DFT results

wurtzite AlN (P63mc, no. 186), nearest-neighbor Zr_Al–Zn_Al pair, charge +1, spin 1/2, about Cs symmetry, nucleus: N with 3 Al at 1.85 to 1.88 Å and 1 Zn at 1.96 Å, 3.3 Å from the atom with the most spin, mean of 2 alike by r2SCAN on HSE06 geometries (remark: in a test radical the isotropic part was over 25% off the all-electron value) => ¹⁴N Fermi contact hyperfine constant 3.54 MHz, ¹⁴N dipolar HFCC A_dip (A∥ = A_iso + 2A_dip) 3.33 MHz
h-BN, nearest-neighbor V_N–Si_B pair, at the measured lattice, charge +1, spin 1/2, about C2 symmetry, nucleus: N with 3 B at 1.41 to 1.45 Å, 1.41 Å from the atom with the most spin, mean of 2 alike by HSE => ¹⁴N Fermi contact hyperfine constant 13.5 MHz, ¹⁴N dipolar HFCC A_dip (A∥ = A_iso + 2A_dip) 2.45 MHz, e²Qq/h (¹⁴N) -0.30 MHz, η_EFG 0.10, net spin within the atom's Voronoi cell 0.030 electrons, integrated s spin density inside the atomic PAW sphere 0.004 electrons
wurtzite GaN (P63mc), Ag on Ga's site, charge 0, spin 1, about Cs symmetry, nucleus: N with 3 Ga at 1.93 to 1.95 Å and 1 Ag at 2.18 Å, with the most spin, mean of 2 alike by PBEsol on HSE06 geometries => ¹⁴N Fermi contact hyperfine constant 10.3 MHz, ¹⁴N dipolar HFCC A_dip (A∥ = A_iso + 2A_dip) 8.36 MHz, e²Qq/h (¹⁴N) 1.76 MHz, net spin within the atom's Voronoi cell 0.373 electrons